rhombohedral Hf4CuGe4Se12 (No. 160) by r2SCAN+D4 -> bulk modulus B 34 GPa
orthorhombic ordered Hf1.5Zr2.5N (No. 72), H_i by r2SCAN meta-GGA -> single-atom hydrogen binding energy in the host 0.86 eV, change in cell volume induced by one extra hydrogen atom 1.1 Å3, total magnetic moment of the cell with one extra H atom relative to the pristine cell 0.00 μ_B
In4SnTe4 (I-43m) by r2SCAN+rVV10 -> enthalpy of formation -0.34 eV per atom
hexagonal Tb3H5Se2 (No. 194) by r2SCAN meta-GGA -> enthalpy of formation -1.31 eV per atom
tetragonal Ga6CdCu2Ti3 (No. 123) by r2SCAN+rVV10 -> G-modulus 72 GPa, Young's modulus 180 GPa
tetragonal Cs2N3Br (No. 139) by HSE06 hybrid DFT -> computed smallest valence-to-conduction band separation at the same k-point 5.35 eV
hexagonal SiTe (No. 186) by optB86b-vdW -> cell volume per atom 25.6 Å³/atom
trigonal Al3YC3 (No. 162), He_i by r2SCAN meta-GGA -> total magnetic moment of the cell with one extra He atom relative to the pristine cell 0.00 μ_B